Compound, Space group, Case, Functional, Result
Cs2SnBr2I4, Imm2, +0.8% uniaxial strain along [001], DFT (PBE), maximum first-shell bond length around cesium 4.238 Å; mean transverse strain ε_trans -0.223 %
CsO, Immm, +3% uniaxial strain along [001], DFT (PBEsol), maximum first-shell bond length around cesium 3.121 Å; mean transverse strain ε_trans -0.676 %
ordered Cs1.5K0.5AgSb, Pm, biaxially strained by +1.5% in the (001) plane, DFT (PBE), maximum first-shell bond length around cesium 4.786 Å; ε⊥ (normal to the (001) plane) -1.877 %
CsPbSnI5, Fmmm, -0.5% uniaxial strain along [010], DFT (PBE), maximum first-shell bond length around cesium 4.261 Å; mean transverse strain ε_trans 0.112 %
CsLaZr2O6, Amm2, -, DFT (PBE), maximum first-shell bond length around cesium 3.700 Å
cesium manganese sulfide (Cs2MnS2), Ibam, -, DFT (PBEsol), maximum first-shell bond length around cesium 3.979 Å
ordered Cs0.5Rb0.5Fe2As2, Cmmm, -, DFT (PBE), maximum first-shell bond length around cesium 3.755 Å
ordered Cs0.5Rb2.5AuGe4, Pmm2, biaxially strained by -2.4% in the (001) plane, DFT (PBEsol), maximum first-shell bond length around cesium 3.931 Å; ε⊥ (normal to the (001) plane) 0.624 %